* Na2Zn2TeO6 [C2/m]: DFT (r2SCAN) formation energy -1.6 eV per atom
* KCuScF6 [C2]: r2SCAN+U nearest neighbours (Cu–F) 1.93 Å, nearest neighbours (Sc–F) 1.96 Å, nearest neighbours (K–F) 2.65 Å
* NaAg2Cl5 [Cmcm]: r2SCAN+rVV10 volume 25 Å³ per atom
* CuCa2P [#38]: DFT (r2SCAN) (remark: metallic, and in good metals electrons carry most of the heat) bulk over shear modulus 1.51, longitudinal sound speed 5.54 km/s, transverse sound speed 3.28 km/s, mean sound speed 3.64 km/s, Debye temperature 384 K, minimum lattice thermal conductivity 0.85 W/(m K)